DFT results

formula, space group, system, theory, remark, result
Co₄Pd₃, -, "(100) slab, about 10 Å thick ({211} on the underlying cubic axes), with Pt for the outermost Pd", LDA, -, mean density of states in a window of roughly ±0.2 eV centred on EF 1.129 states/eV per atom; spin polarisation in the vicinity of the Fermi level -65.92 %; highest spin moment of any atom 1.864 μB
N₅Ti₃Zr₂, C2/m, -, PBE, -, mean density of states in a window of roughly ±0.2 eV centred on EF 0.407 states/eV per atom
Co₂MnSi, -, "(110) slab, about 8 Å thick", PBEsol, -, mean density of states in a window of roughly ±0.2 eV centred on EF 0.704 states/eV per atom; spin polarisation in the vicinity of the Fermi level 18.01 %; highest spin moment of any atom 3.247 μB
IrO₄Ti(010) slab, Cmmm, 9.7 Å film, r2SCAN, -, mean density of states in a window of roughly ±0.2 eV centred on EF 0.465 states/eV per atom
IrCoCdSi, P4mm, "(110) surface, 4.0 Å film", r2SCAN, -, mean density of states in a window of roughly ±0.2 eV centred on EF 0.530 states/eV per atom; spin polarisation in the vicinity of the Fermi level -18.72 %; highest spin moment of any atom 1.647 μB
HfVSe4, P2/m, -, PBE+D3(BJ), -, mean density of states in a window of roughly ±0.2 eV centred on EF 0.456 states/eV per atom; spin polarisation in the vicinity of the Fermi level 71.58 %; highest spin moment of any atom 1.200 μB
TiSiGe, P2/c, "(001) surface, 9.0 Å film", r2SCAN, -, mean density of states in a window of roughly ±0.2 eV centred on EF 0.513 states/eV per atom
ErSeTeTl, R3m, -, r2SCAN, -, mean density of states in a window of roughly ±0.2 eV centred on EF 0.199 states/eV per atom; avg. Fermi velocity vF 0.975 10⁵ m/s; spin polarisation in the vicinity of the Fermi level -67.14 %; highest spin moment of any atom 2.922 μB
NbN, -, "(10-10) film, about 8 Å thick, with Hf for the outermost Nb", PBE, -, mean density of states in a window of roughly ±0.2 eV centred on EF 0.407 states/eV per atom
HfZrTaSe6, P312, -, rev-vdW-DF2, -, mean density of states in a window of roughly ±0.2 eV centred on EF 0.371 states/eV per atom
WGeSi, I4mm, "(110) surface, 9.3 Å film", PBE, -, mean density of states in a window of roughly ±0.2 eV centred on EF 0.618 states/eV per atom
Rh3Te4, C2/m, "(001) surface, 11.9 Å film", PBEsol, -, mean density of states in a window of roughly ±0.2 eV centred on EF 0.708 states/eV per atom
AlAs₂Sc, R3̄m, -, WC, -, mean density of states in a window of roughly ±0.2 eV centred on EF 0.194 states/eV per atom; avg. Fermi velocity vF 4.785 10⁵ m/s
AgAu(112̄0) slab, P6̄m2, 10.1 Å film, PBEsol, doubtful, mean density of states in a window of roughly ±0.2 eV centred on EF 0.261 states/eV per atom
hexagonal AsRb₃(0001) slab, -, 10.9 Å film, LDA, doubtful, mean density of states in a window of roughly ±0.2 eV centred on EF 0.206 states/eV per atom
RuNiAl2, -, "(110) film, about 10 Å thick", r2SCAN, -, mean density of states in a window of roughly ±0.2 eV centred on EF 0.471 states/eV per atom
STaTe(001) slab, I4̄m2, 5.2 Å film, PBEsol, -, mean density of states in a window of roughly ±0.2 eV centred on EF 0.474 states/eV per atom
CNTi₂V₂(100) slab, C2/m, 6.8 Å film, PBEsol, -, mean density of states in a window of roughly ±0.2 eV centred on EF 0.829 states/eV per atom; spin polarisation in the vicinity of the Fermi level 12.58 %; highest spin moment of any atom 0.812 μB
Al₃Cu₂, P3̄m1, -, r2SCAN, "doubtful: the k-mesh, or the interpolation on it, may be too coarse", mean density of states in a window of roughly ±0.2 eV centred on EF 0.236 states/eV per atom
Ba₂BiSb₂, Immm, -, PBEsol, -, mean density of states in a window of roughly ±0.2 eV centred on EF 0.438 states/eV per atom
Al₂W(100) slab, Cmmm, 3.7 Å film, LDA, -, mean density of states in a window of roughly ±0.2 eV centred on EF 0.806 states/eV per atom
rutile MoO₂(001) slab, P4₂/mnm, 5.4 Å film, revPBE, -, mean density of states in a window of roughly ±0.2 eV centred on EF 0.255 states/eV per atom
CTiW(112̄0) slab, P3m1, 7.5 Å film, PBE, -, mean density of states in a window of roughly ±0.2 eV centred on EF 0.811 states/eV per atom
WMoN2, Imm2, "(100) surface, 5.7 Å film", LDA, doubtful, mean density of states in a window of roughly ±0.2 eV centred on EF 0.376 states/eV per atom
AlMg(101̄0) slab, R3̄m, 6.1 Å film, PBE, doubtful, mean density of states in a window of roughly ±0.2 eV centred on EF 0.548 states/eV per atom
IrRuSi₂, -, "(110) slab, about 15 Å thick, with Pd for the outermost Ru", rev-vdW-DF2, -, mean density of states in a window of roughly ±0.2 eV centred on EF 0.554 states/eV per atom
NiAs-type BiPt(112̄0) slab, -, 4.3 Å film, LDA, -, mean density of states in a window of roughly ±0.2 eV centred on EF 0.468 states/eV per atom
hexagonal diamond Sn(0001) slab, -, "15.4 Å film, hydrogen-capped", r²SCAN+D3(BJ), -, mean density of states in a window of roughly ±0.2 eV centred on EF 0.021 states/eV per atom
CGePbSi, R3m, -, PBEsol, -, mean density of states in a window of roughly ±0.2 eV centred on EF 0.078 states/eV per atom
Al₄CuRu, I422, -, vdW-DF-C09, -, mean density of states in a window of roughly ±0.2 eV centred on EF 0.506 states/eV per atom
TiFe, Pm-3m, "(110) surface, 6.2 Å film", r2SCAN, doubtful, mean density of states in a window of roughly ±0.2 eV centred on EF 0.938 states/eV per atom
PtCu, R-3m, "(10-11) surface, 4.6 Å film", PBE, -, mean density of states in a window of roughly ±0.2 eV centred on EF 0.763 states/eV per atom